Computed values

formula, method, remark, result
coherent epitaxial Fe film on Os(0001), rev-vdW-DF2, the same calculation in r2SCAN+rVV10 missed its lab check on wetting, "layer 1 addition energy per atom, relative to the equilibrium bulk metal (negative: wets) 0.08 eV; energy change per atom on transferring metal from its unstrained bulk to monolayer 2 0.04 eV; energy change per atom on transferring metal from its unstrained bulk to monolayer 3 0.24 eV; Δγ = (EML/sub − E_sub − N E_bulk)/A 0.19 J m⁻²; Eb per atom at 1 ML vs. free atoms (positive = bound) 4.95 eV; energy change per atom on swapping the first monolayer with the substrate's outermost layer 0.19 eV"
coherent epitaxial Al film on Pt(110), RPBE, the same calculation in r2SCAN+rVV10 missed its lab check on wetting; the program warned about an electronic state; includes a change of the substrate itself, "layer 1 addition energy per atom, relative to the equilibrium bulk metal (negative: wets) -2.23 eV; energy change per atom on transferring metal from its unstrained bulk to monolayer 2 0.12 eV; Δγ = (EML/sub − E_sub − N E_bulk)/A -3.17 J m⁻²; Eb per atom at 1 ML vs. free atoms (positive = bound) 5.39 eV; energy change per atom on swapping the first monolayer with the substrate's outermost layer -0.06 eV"
coherent epitaxial Ru film on Ni(111), rev-vdW-DF2, the same calculation in r2SCAN+rVV10 missed its lab check on wetting, "layer 1 addition energy per atom, relative to the equilibrium bulk metal (negative: wets) 0.73 eV; energy change per atom on transferring metal from its unstrained bulk to monolayer 2 0.62 eV; energy change per atom on transferring metal from its unstrained bulk to monolayer 3 0.66 eV; Δγ = (EML/sub − E_sub − N E_bulk)/A 2.22 J m⁻²; Eb per atom at 1 ML vs. free atoms (positive = bound) 6.43 eV; energy change per atom on swapping the first monolayer with the substrate's outermost layer -0.03 eV"
pseudomorphic Zn on Mo(110), rev-vdW-DF2, the same calculation in r2SCAN+rVV10 missed its lab check on wetting, "layer 1 addition energy per atom, relative to the equilibrium bulk metal (negative: wets) -0.72 eV; energy change per atom on transferring metal from its unstrained bulk to monolayer 2 -0.03 eV; energy change per atom on transferring metal from its unstrained bulk to monolayer 3 0.03 eV; Δγ = (EML/sub − E_sub − N E_bulk)/A -1.66 J m⁻²; Eb per atom at 1 ML vs. free atoms (positive = bound) 1.83 eV; energy change per atom on swapping the first monolayer with the substrate's outermost layer 1.30 eV"
pseudomorphic Pt on bare TiN(100), rev-vdW-DF2, the same calculation in r2SCAN+rVV10 missed its lab check on wetting, "layer 1 addition energy per atom, relative to the equilibrium bulk metal (negative: wets) 0.76 eV; energy change per atom on transferring metal from its unstrained bulk to monolayer 2 0.20 eV; energy change per atom on transferring metal from its unstrained bulk to monolayer 3 0.14 eV; Δγ = (EML/sub − E_sub − N E_bulk)/A 1.36 J m⁻²"
pseudomorphic Ni on Cu(100), r²SCAN+rVV10, this method missed its lab check on wetting, "layer 1 addition energy per atom, relative to the equilibrium bulk metal (negative: wets) 0.40 eV; energy change per atom on transferring metal from its unstrained bulk to monolayer 2 -0.02 eV; energy change per atom on transferring metal from its unstrained bulk to monolayer 3 0.03 eV; Δγ = (EML/sub − E_sub − N E_bulk)/A 1.02 J m⁻²; Eb per atom at 1 ML vs. free atoms (positive = bound) 4.44 eV; energy change per atom on swapping the first monolayer with the substrate's outermost layer -0.27 eV"
pseudomorphic Au/ZrN(100) with a clean substrate surface, r²SCAN+rVV10, this method missed its lab check on wetting, "layer 1 addition energy per atom, relative to the equilibrium bulk metal (negative: wets) 0.35 eV; energy change per atom on transferring metal from its unstrained bulk to monolayer 2 0.34 eV; energy change per atom on transferring metal from its unstrained bulk to monolayer 3 -0.03 eV; Δγ = (EML/sub − E_sub − N E_bulk)/A 0.53 J m⁻²; Eb per atom at 1 ML vs. free atoms (positive = bound) 3.47 eV"
coherent epitaxial Cu film on V(110), r²SCAN+rVV10, this method missed its lab check on wetting; the program warned about an electronic state; the slab's magnetism may be an artefact, "layer 1 addition energy per atom, relative to the equilibrium bulk metal (negative: wets) -0.24 eV; Δγ = (EML/sub − E_sub − N E_bulk)/A -0.62 J m⁻²; Eb per atom at 1 ML vs. free atoms (positive = bound) 4.38 eV"
pseudomorphic Nb on Rh(100), r²SCAN+rVV10, this method missed its lab check on wetting, "layer 1 addition energy per atom, relative to the equilibrium bulk metal (negative: wets) -0.27 eV; energy change per atom on transferring metal from its unstrained bulk to monolayer 2 -0.13 eV; energy change per atom on transferring metal from its unstrained bulk to monolayer 3 0.21 eV; Δγ = (EML/sub − E_sub − N E_bulk)/A -0.60 J m⁻²; Eb per atom at 1 ML vs. free atoms (positive = bound) 7.03 eV; energy change per atom on swapping the first monolayer with the substrate's outermost layer -0.85 eV"
pseudomorphic Pb/ZrN(100) with a clean substrate surface, RPBE, the same calculation in r2SCAN+rVV10 missed its lab check on wetting, "layer 1 addition energy per atom, relative to the equilibrium bulk metal (negative: wets) 0.16 eV; energy change per atom on transferring metal from its unstrained bulk to monolayer 2 0.06 eV; Δγ = (EML/sub − E_sub − N E_bulk)/A 0.25 J m⁻²; Eb per atom at 1 ML vs. free atoms (positive = bound) 2.34 eV"
coherent epitaxial Ta film on Rh(110), rev-vdW-DF2, the same calculation in r2SCAN+rVV10 missed its lab check on wetting, "layer 1 addition energy per atom, relative to the equilibrium bulk metal (negative: wets) -0.50 eV; energy change per atom on transferring metal from its unstrained bulk to monolayer 2 0.28 eV; energy change per atom on transferring metal from its unstrained bulk to monolayer 3 0.19 eV; Δγ = (EML/sub − E_sub − N E_bulk)/A -0.79 J m⁻²; Eb per atom at 1 ML vs. free atoms (positive = bound) 8.76 eV; energy change per atom on swapping the first monolayer with the substrate's outermost layer -1.00 eV"
coherent epitaxial Re film on Ag(100), r²SCAN+rVV10, this method missed its lab check on wetting, "layer 1 addition energy per atom, relative to the equilibrium bulk metal (negative: wets) 3.04 eV; energy change per atom on transferring metal from its unstrained bulk to monolayer 2 -0.89 eV; energy change per atom on transferring metal from its unstrained bulk to monolayer 3 0.78 eV; Δγ = (EML/sub − E_sub − N E_bulk)/A 5.86 J m⁻²; Eb per atom at 1 ML vs. free atoms (positive = bound) 4.92 eV; energy change per atom on swapping the first monolayer with the substrate's outermost layer -0.82 eV"